Calculations on GeCTe4 [Cc] with PBE yield a mean radius of the first coordination shell around the tellurium site of 2.358 angstrom.
Calculations on NiPTe3 [C2/m, monoclinic] with rev-vdW-DF2 yield a mean radius of the first coordination shell around the tellurium site of 2.592 angstrom.
Calculations on Al6Te7 [P21/m] with PBEsol yield a mean radius of the first coordination shell around the tellurium site of 2.791 angstrom.
Calculations on Sc4O3Te3 [P2/m, monoclinic] with PBE yield a mean radius of the first coordination shell around the tellurium site of 3.094 angstrom.
With r2SCAN, we obtain for SrC2N2Te2 [C2/c, monoclinic] a mean radius of the first coordination shell around the tellurium site of 2.007 angstrom.
With PBEsol, we obtain for SnZnCs6Te6 [Cm, monoclinic] a mean radius of the first coordination shell around the tellurium site of 2.733 angstrom.
With PBEsol, we obtain for BaPTe3 [P21/c, monoclinic] a mean radius of the first coordination shell around the tellurium site of 2.468 angstrom.
With r2SCAN, we obtain for AlGaTe3 [C2/m, monoclinic] a mean radius of the first coordination shell around the tellurium site of 2.747 angstrom.
Calculations on InGaTe3 [R32] with PBEsol (remark: doubtful: the result may have an error that comes from the set-up or the analysis) yield a mean radius of the first coordination shell around the tellurium site of 2.853 angstrom.
Calculations on BiTe2 [C2/m, monoclinic] with r²SCAN+D3(BJ) yield a mean radius of the first coordination shell around the tellurium site of 2.998 angstrom.